DFT (r2SCAN) gives Ta3CuAl2C in Fd-3m a volume-normalized absorption cross section of a small nanosphere in water (400–700 nm) of 14 μm²/μm³ and a volume-normalized absorption cross section of a small nanosphere in water (700–1350 nm) of 4.1 μm²/μm³. DFT (r2SCAN) gives YbPtAl in No. 62 a volume-normalized absorption cross section of a small nanosphere in water (400–700 nm) of 21 μm²/μm³ and a volume-normalized absorption cross section of a small nanosphere in water (700–1350 nm) of 4.7 μm²/μm³. DFT (r2SCAN) gives CaAu₂Ge in No. 62 a volume-normalized absorption cross section of a small nanosphere in water (400–700 nm) of 18 μm²/μm³ and a volume-normalized absorption cross section of a small nanosphere in water (700–1350 nm) of 7.6 μm²/μm³. DFT (r2SCAN) gives La2Ta3Si4 in P21/c a volume-normalized absorption cross section of a small nanosphere in water (400–700 nm) of 13 μm²/μm³ and a volume-normalized absorption cross section of a small nanosphere in water (700–1350 nm) of 4.7 μm²/μm³. DFT (r2SCAN) gives tetragonal MoGe₂ a volume-normalized absorption cross section of a small nanosphere in water (400–700 nm) of 4.3 μm²/μm³ and a volume-normalized absorption cross section of a small nanosphere in water (700–1350 nm) of 0.82 μm²/μm³. r²SCAN+rVV10 predicts that Sr₂AgSb₂ in No. 12 has a volume-normalized absorption cross section of a small nanosphere in water (400–700 nm) of 12 μm²/μm³ and a volume-normalized absorption cross section of a small nanosphere in water (700–1350 nm) of 2.0 μm²/μm³. DFT (r2SCAN) predicts that CaNpP2 in R-3m has a volume-normalized absorption cross section of a small nanosphere in water (400–700 nm) of 13 μm²/μm³ and a volume-normalized absorption cross section of a small nanosphere in water (700–1350 nm) of 3.8 μm²/μm³. DFT (r2SCAN) predicts that Sc₃Ta₂WC₆ in No. 12 has a volume-normalized absorption cross section of a small nanosphere in water (400–700 nm) of 15 μm²/μm³ and a volume-normalized absorption cross section of a small nanosphere in water (700–1350 nm) of 7.1 μm²/μm³. DFT (r2SCAN) gives CaAu2Al2 in P4/nmm a volume-normalized absorption cross section of a small nanosphere in water (400–700 nm) of 25 μm²/μm³ and a volume-normalized absorption cross section of a small nanosphere in water (700–1350 nm) of 3.8 μm²/μm³. DFT (r2SCAN) predicts that CoRhPt₂ in No. 65 has a volume-normalized absorption cross section of a small nanosphere in water (400–700 nm) of 11 μm²/μm³ and a volume-normalized absorption cross section of a small nanosphere in water (700–1350 nm) of 2.5 μm²/μm³. DFT (r2SCAN) predicts that TaPtGa in No. 194 has a volume-normalized absorption cross section of a small nanosphere in water (400–700 nm) of 13 μm²/μm³ and a volume-normalized absorption cross section of a small nanosphere in water (700–1350 nm) of 4.3 μm²/μm³. DFT (r2SCAN) gives Zr2TiN3 in I4/mmm a volume-normalized absorption cross section of a small nanosphere in water (400–700 nm) of 55 μm²/μm³ and a volume-normalized absorption cross section of a small nanosphere in water (700–1350 nm) of 1.7 μm²/μm³. DFT (r2SCAN) predicts that BaScPt₂Ga₂ in No. 164 has a volume-normalized absorption cross section of a small nanosphere in water (400–700 nm) of 21 μm²/μm³ and a volume-normalized absorption cross section of a small nanosphere in water (700–1350 nm) of 5.2 μm²/μm³. DFT (r2SCAN) predicts that CaGa₆ in No. 123 has a volume-normalized absorption cross section of a small nanosphere in water (400–700 nm) of 9.5 μm²/μm³ and a volume-normalized absorption cross section of a small nanosphere in water (700–1350 nm) of 3.5 μm²/μm³. r²SCAN+rVV10 gives Ag₄SbTe₄ in No. 12 a volume-normalized absorption cross section of a small nanosphere in water (400–700 nm) of 11 μm²/μm³ and a volume-normalized absorption cross section of a small nanosphere in water (700–1350 nm) of 5.1 μm²/μm³. DFT (r2SCAN) gives RhPtZn₄Ge₂ in No. 187 a volume-normalized absorption cross section of a small nanosphere in water (400–700 nm) of 12 μm²/μm³ and a volume-normalized absorption cross section of a small nanosphere in water (700–1350 nm) of 4.2 μm²/μm³.